Simulation summary

| Crystal | Symmetry | System | Theory | Net spin on the atom (in its Voronoi cell) [electrons] |
|---|---|---|---|---|
| alpha-quartz SiO2 | P3221 | Nb on Si's site, charge 0, spin 1/2, about C2 symmetry, nucleus: Nb with 4 O at 1.89 to 1.90 Å, part of the defect and with the most spin | DD-PBE0 on HSE06 geometries | 0.783 |
| 4H-silicon carbide | P6<sub>3</sub>mc | B atom occupying a C lattice site paired with a N atom occupying a C lattice site, 4H polytype, charge +1, spin 1/2, on the hexagonal site of C and the quasi-cubic site of C, about C1 symmetry, nucleus: Si with 3 C at 1.87 to 1.90 Å and 1 B at 2.00 Å, 2.0 Å from the atom with the most spin | r2SCAN on HSE06 geometries | 0.082 |